Calculated properties

Q: What does r2SCAN+D4 give for TiTe₃ (space group P2₁/m, #11)?
A: The cell volume per atom is 27.5 Å^3/atom.

Q: What does a search for hops corrected in HSE06 (with a learned potential, which alone relaxed some or all structures) give for calcite-type FeBO3 (space group R-3c) (ion: O, by: vacancy, directions: 1)?
A: The HSE06 migration energy for vacancy-mediated O diffusion along the most favorable pathway is 1.10 eV.

Q: What does r2SCAN+rVV10 give for YNiGa (space group Pnma, #62)?
A: The total magnetic moment per atom is 0.00 Bohr magnetons per atom.

Q: What does DD-r2SCANH with spin-orbit coupling give for AgCdAlTe₃ (space group Cc, #9)?
A: The DD-r²SCANH direct–fundamental gap difference E_g,dir − E_g is 0.00 eV.

Task: estimate the r²SCAN result for GdRhTe (space group Pnma, #62).
Answer: G 26 GPa and E-modulus 71 GPa

Task: estimate the r2SCAN+rVV10 result for Ca₂HfO₄ (space group Pbam, #55).
Answer: cell volume per atom 12.9 Å^3/atom

Task: estimate the HSE06 result for ordered Mg₀.₅Zn₀.₅Te (space group Pmn2₁, #31).
Answer: calculated band gap E_g 2.70 eV

Q: What does r²SCAN give for LaPdAs (space group P6₃/mmc, #194)?
A: The G is 42 GPa and the E-modulus is 110 GPa.

Q: What does r2SCAN+rVV10 give for Ba₅Ga₄Se₁₀ (space group Fmm2, #42)?
A: The G is 23 GPa and the E-modulus is 58 GPa.

Q: What does r²SCAN give for the (210) surface plane of K₂CuTaO₄ (space group P4/mmm, #123)?
A: The surface energy is 0.79 J m⁻².

Q: What does r2SCAN+rVV10 give for Sc₂Fe₃Ru (space group P6₃/mmc, #194)?
A: The calculated band gap E_g is 0.00 eV.

Task: estimate the HSE06 result for Cu₂MgGeSe₄ (space group Pmn2₁, #31).
Answer: calculated band gap E_g 1.40 eV

Q: What does r²SCAN give for the (001) surface plane of Fe₆Ga₂Al (space group C2/m, #12) (slab: large)?
A: The F adsorption energy (r2SCAN) is -1.269 eV.

Q: What does r2SCAN+rVV10 give for RbIn3S5 (space group P2/m)?
A: The bulk modulus K is 43 GPa.

Q: What does r²SCAN give for Ca₅Ta₄O₁₅ (space group P3̄c1, #165)?
A: The energy of the self-trapped electron level below the conduction band edge is 1.17 eV, the E_ST (electron) is 0.35 eV and the E_ST (electron localised on a metal or metalloid) is 0.35 eV.

Task: estimate the r2SCAN+rVV10 result for Sr8YMn15Sb16 (space group Cm).
Answer: cell volume per atom 28.2 Å^3/atom

Task: estimate the PBEsol result for V₃GeC (space group Cmcm, #63).
Answer: bulk modulus K 214 GPa

Task: estimate the r²SCAN result for the (111) surface plane of Ag₁₆Ge₇RuO₂₄ (space group P1, #1).
Answer: surface energy 0.66 J m⁻²

Task: estimate the r2SCAN+rVV10, against HSE06's band edges result for a Sb-on-Se substitution in HgZn₂Se₃ (space group Cc, #9).
Answer: acceptor level above the VBM 0.66 eV and deepest defect transition level, from the nearer of the VBM and CBM 0.66 eV

Q: What does r²SCAN give for Mn₂Ni₂GeSi (space group Pmc2₁, #26)?
A: The bulk modulus K is 140 GPa.

Task: estimate the r2SCAN+rVV10 result for the (100) surface plane of HfGeSe₃ (space group Pnma, #62).
Answer: surface energy 0.25 J m⁻²

Q: What does r²SCAN give for the (010) surface of W2AlB2 (space group Cmmm) (slab: large)?
A: The r²SCAN adsorption energy of H₂O is -0.69 eV.

Q: What does r²SCAN give for Fe6CoIn (space group P4/mmm)?
A: The equilibrium crystal shape (ECS) elongation is 1, the ECS flatness is 1.131, the relative area of the most exposed facet family in the Wulff construction is 25 %, the weighted surface energy of the Wulff shape is 2.02 J m⁻², the formation energy of a 5 nm nanoparticle is 0.225 eV per atom and the sphericity Ψ of the equilibrium particle shape is 0.96.

Task: estimate the r2SCANh result for Bi3GaO6 (space group Cmc21).
Answer: cell volume per atom 15.4 Å^3/atom

Q: What does r²SCAN give for the (0001) surface plane of Zr₂InN MAX phase (slab: large)?
A: The H adsorption energy (r2SCAN) is -1.532 eV.

Task: estimate the r²SCAN result for the (103) surface plane of Sc₅Pd₃ (space group P4/mmm, #123).
Answer: vacuum work function 3.62 eV

Q: What does a search for surface states (r2SCAN) give for orthorhombic ZnGeN2 (space group Pna21) (face: (1 0 0))?
A: The calculated energy range of the band gap covered by surface states is 0.90 eV, the calculated intrusion of filled surface bands into the bulk gap is 0.59 eV and the calculated band gap narrowing due to unoccupied surface states is 0.31 eV.

Q: What does r2SCAN+rVV10 give for Sr₂CdTeO₆ (space group Fm3̄m, #225)?
A: The total magnetic moment per atom is 0.00 Bohr magnetons per atom.

Task: estimate the a hydrogen-like model (on r2SCAN+rVV10's band mass) result for a Cl-on-Te substitution in BiSb₃Te₆ (space group R3m, #160) (remark: a hydrogen-like estimate).
Answer: donor level below the CBM (HSE06) 0.00 eV and distance of the deepest charge transition level from the closer band edge, calculated with HSE06 0.00 eV

Q: What does r2SCANh give for Ti₁₅WS₃₂ (space group R3̄m, #166)?
A: The total magnetic moment per atom is 0.04 Bohr magnetons per atom.

Q: What does r²SCAN give for Ba₂SrPd (space group Pnma, #62) (remark: the magnetic order is undecided)?
A: The total magnetic moment per atom is 0.04 Bohr magnetons per atom.

Task: estimate the r2SCAN+rVV10 result for the (110) surface of Cs2ZrO3 (space group Cmcm).
Answer: electron affinity (semilocal DFT) -0.94 eV and IE (semilocal DFT) 3.47 eV